r2SCAN+rVV10 with HSE06 band edges run on tetragonal ZrO₂ (001)/Mg₃NF₃ (100) heterojunction finished: VBO (ZrO₂ − Mg₃NF₃) = -2.65 eV, CBO (ZrO₂ − Mg₃NF₃) = -2.44 eV
r2SCAN+rVV10 run on Im-3m W(110) on Imma Ca3GeO(110) finished: shortest interatomic distance across the interface = 2.10 Å, potential step due to the interface dipole = 2.15 eV
r2SCAN+rVV10 run on I41/a BaWO4(001) on Fm-3m NaCl(100) finished: separation work = 0.607 J m⁻², shortest interatomic distance across the interface = 2.30 Å, potential step due to the interface dipole = 0.245 eV
r2SCAN+rVV10 run on Pb (111)/Ag₂SO₄ (001) stack finished: shortest interatomic distance across the interface = 2.58 Å, potential step due to the interface dipole = -1.16 eV
r2SCAN+rVV10 with HSE06 band edges run on Fm-3m Au(100) on Pnma SrIn2O4(100) (remark: this method failed a lab check: a barrier's change between two metals on one substrate) finished: electron barrier height = 1.24 eV, hole barrier height = 2.25 eV
r2SCAN+rVV10 with HSE06 band edges run on Si (100)/hexagonal Si₃N₄ (101̄0) heterojunction, fit 2 finished: VBO (Si − Si₃N₄) = 2.29 eV, CBO (Si − Si₃N₄) = -2.39 eV; vs experiment: the interface of Si with Si3N4 (amorphous): valence band offset 1.95 eV (in size, film, (001) face, face is that of the Si substrate), conduction band offset 2.1 eV (Si3N4's edge is the higher, film)
DFT-r2SCAN run on Mn5B3 (space group I4/mcm) finished: calculated band gap = 0.00 eV
DFT-r2SCAN run on In₂Au₄La (space group I4/mmm) finished: total magnetic moment per atom = 0.00 μB per atom
DFT-r2SCAN run on ZrSiO₄ (zirconium silicate) (space group I4₁/amd), (310) surface finished: surface energy γ = 1.30 J m⁻²
r2SCAN+rVV10 run on Ca₂N–monolayer GaTe interface (remark: the sheet didn't stay whole) finished: unrelaxed work of separation W_sep = 1.97 J m⁻², interlayer distance = 2.77 Å, contact work function = 3.57 eV, sheet-induced vacuum level shift = 0.579 eV
r2SCAN+rVV10 run on TiSe (101̄0)/Nb₄O₅ (101) stack finished: separation work = 1.48 J m⁻², shortest interatomic distance across the interface = 1.88 Å, junction contact potential = -0.0835 eV
r2SCAN+rVV10 run on Cc Cu2SiSe3(010) on F-43m AlP(110) finished: separation work = 1.76 J m⁻², shortest interatomic distance across the interface = 2.22 Å, potential step due to the interface dipole = 0.309 eV
HSE06 + SOC run on Al0.125Ga0.875As0.4375P0.5625/Al0.1875Ga0.8125As on GaAs(001) finished: CBO (Al₀.₁₈₇₅Ga₀.₈₁₂₅As − Al₀.₁₂₅Ga₀.₈₇₅As₀.₄₃₇₅P₀.₅₆₂₅) = -0.0901 eV, VBO (Al₀.₁₂₅Ga₀.₈₇₅As₀.₄₃₇₅P₀.₅₆₂₅ − Al₀.₁₈₇₅Ga₀.₈₁₂₅As) = -0.125 eV, calculated band gap of Al₀.₁₂₅Ga₀.₈₇₅As₀.₄₃₇₅P₀.₅₆₂₅ = 1.75 eV, calculated band gap of Al₀.₁₈₇₅Ga₀.₈₁₂₅As = 1.53 eV
r2SCAN+rVV10 with HSE06 band edges run on RbLaS₂ (101̄4)/InP (110) heterojunction finished: VBO (RbLaS₂ − InP) = -1.14 eV, CBO (RbLaS₂ − InP) = 0.904 eV
r2SCAN+rVV10 run on Nb (110)/Sr₂TiO₄ (001) stack finished: interfacial distance = 2.39 Å
r2SCAN+rVV10 run on I41/a HfGeO4(001) on P213 OsSi(100) finished: separation work = 1.48 J m⁻², shortest interatomic distance across the interface = 1.85 Å, potential step due to the interface dipole = -0.553 eV
r2SCAN+rVV10 run on Pt₂Si (100)/TiN (100) stack finished: separation work = 1.70 J m⁻², shortest interatomic distance across the interface = 1.92 Å, junction contact potential = 2.54 eV
r2SCAN+rVV10 with HSE06 band edges run on monolayer GeS on IrTe2 (remark: this method failed a lab check: a barrier's change between two contacts, against spectra) finished: electron barrier height = 1.67 eV, hole barrier height = 0.728 eV
r2SCAN+rVV10 run on TiSe₂ (0001)/MgO (100) stack finished: shortest interatomic distance across the interface = 3.04 Å, potential step due to the interface dipole = 0.258 eV
r2SCAN+rVV10 run on R-3m SmSI(0001) on R-3m Ba3Nb2O8(0001) finished: separation work = 0.207 J m⁻², shortest interatomic distance across the interface = 3.58 Å, potential step due to the interface dipole = 0.342 eV
r2SCAN+rVV10 run on Ru (0001)/NaCl (110) stack (remark: this method failed a lab check: a work of adhesion's change between two substrates) finished: ideal work of separation (W_sep) = 0.650 J m⁻², interfacial work of adhesion (bounded above by 2γ of the metal) = 0.647 J m⁻², Young–Dupré contact angle = 143 degrees
r2SCAN+rVV10 run on InN (0001)B/GaGeTe (0001) stack, fit 2 finished: shortest interatomic distance across the interface = 2.10 Å
r2SCAN+rVV10 with HSE06 band edges run on P63/mmc Nb4AlC3(0001) on F-43m ZnS(110) (remark: this method failed a lab check: a barrier's change between two metals on one substrate) finished: electron barrier height = 0.851 eV, hole barrier height = 2.55 eV
a learned potential, on a structure that it relaxed and DFT didn't run on Sn₃Co₂S₃ (space group R3̄), partner: MgO(001) finished: work of adhesion at the interface with MgO(001) by machine-learned force field (MLFF-optimised geometry, not DFT-optimised) = 0.18 J m⁻², wetting ratio Wad/2γ with MgO(001) (ML potential at its own optimized geometry, not DFT-optimized) = 0.070, interface energy with MgO(001) (MLIP, on an MLIP-relaxed structure without DFT relaxation) = 2.20 J m⁻²
DFT-r2SCAN run on Ga₃Fe₃Mn₂ (space group Cm) finished: E_form = -0.11 eV atom⁻¹
r2SCAN+rVV10 run on MgAl₂Se₄/In2Se3-tet vdW heterojunction finished: interlayer adhesion energy = 11.5 meV/Å², interlayer distance = 3.56 Å, interface dipole barrier = -0.0526 eV
r2SCAN+rVV10 run on P-6m2 WN(0001) on P6/mmm NdGa2(0001) finished: separation work = 4.85 J m⁻², shortest interatomic distance across the interface = 2.26 Å, junction contact potential = 3.59 eV
r2SCAN+rVV10 with HSE06 band edges run on SrP (101̄0)/CuGaS₂ (101) heterojunction finished: VBO (SrP − CuGaS₂) = 0.783 eV, CBO (SrP − CuGaS₂) = -0.264 eV
DD-RSH-CAM, as a correction to r2SCAN+rVV10 run on double perovskite Ca₂NaIO₆(001) surface finished: depth of the valence band maximum below the vacuum level from DD-RSH-CAM = 6.88 eV, electron affinity (EA) from the DD-RSH-CAM hybrid functional = -0.27 eV
r2SCAN+rVV10 with HSE06 band edges run on GaGeTe/SnSe vdW heterojunction finished: CBO (GaGeTe − SnSe) = -0.601 eV
DFT-r2SCAN run on C49 zirconium disilicide finished: W_adh with Al(111) (DFT, r²SCAN) = 1.70 J m⁻², r2SCAN interface energy with Al(111) = 0.70 J m⁻², r2SCAN wetting ratio with Al(111) = 0.90
r2SCAN+rVV10 with HSE06 band edges run on ZnGa₂O₄ (100)/KTaO₃ (100) heterojunction finished: VBO (ZnGa₂O₄ − KTaO₃) = -0.593 eV, CBO (ZnGa₂O₄ − KTaO₃) = 0.397 eV